Simulation summary

Q: What does DFT (PBE) give for hexagonal MnSrGe₃ (P6₃/mmc, hexagonal)?
A: The largest atomic moment is 2.41 μB, the magnetisation is 0.26 T, the size of the spin polarisation at Fermi level is 20 % and the lead of parallel spins over the best other order is 41 meV per magnetic atom.

Q: What does DFT (r2SCAN) give for hexagonal Os₂Co₃Si (P6₃/mmc, hexagonal)?
A: The volume is 11.6 Å³ per atom.